Computed values

When an N atom (bonded to C and Ta, and to Ir of the surface) of intact adsorbed Ta(NtBu)(NEt2)3 on clean Ir(111) (adsorbate coverage of 0.63 per nm²) is calculated with r2SCAN ΔSCF on r2SCAN+rVV10 geometries (remark: not checked against measurements), the core-level N 1s binding-energy shift (relative to N bonded to C and Ta in gaseous Ta(NtBu)(NEt2)3, after adding the adsorbate-free surface's work function) is 0.83 eV, the initial-state part of the N 1s shift (relative to N bonded to C and Ta in gaseous Ta(NtBu)(NEt2)3, after adding the adsorbate-free surface's work function) is 3.18 eV and the final-state (screening) part of the N 1s shift (relative to N bonded to C and Ta in gaseous Ta(NtBu)(NEt2)3, after adding the adsorbate-free surface's work function) is -2.35 eV.

We ran r²SCAN on a substitutional barium impurity at the zirconium site in monoclinic ZrO2 (spin state with total moment 1 μB for defect charge -1 and 0 μB for defect charge -2) (remark: one charge is never the lowest (negative U); such values missed their lab check) and found that its photoluminescence linewidth at 0 K for recombination of a conduction-band electron with the defect in charge state -1 is 0.57 eV.

When the intermediate in the aqueous oxidation of the Si-Ge bond of Si(GeH3)(OH)2-GeH3 (a cluster model of SiGe) by H2O2 (2 further explicit waters, etchant at 1 mol/L, multistep oxidation; at this point: adduct) is calculated with B3LYP-D4/C-PCM, the Si–Ge distance to the leaving group is 2.481 Å.

When a single Mg adatom on Ge(100)-(2×1), with one H on each dimer atom is calculated with transition-state theory on PBEsol with r2SCAN+rVV10's prefactor (remark: the same calculation in r2SCAN+rVV10 missed its lab check on barriers; the prefactor is assumed, and may be tenfold off), the hop frequency per pathway in the second easiest direction at 25 °C is 1.5e+06 s⁻¹, the hop frequency per pathway in the second easiest direction at 100 °C is 2.9e+07 s⁻¹, the hop frequency per pathway in the second easiest direction at 250 °C is 8.5e+08 s⁻¹ and the hop frequency per pathway in the second easiest direction at 400 °C is 5.6e+09 s⁻¹.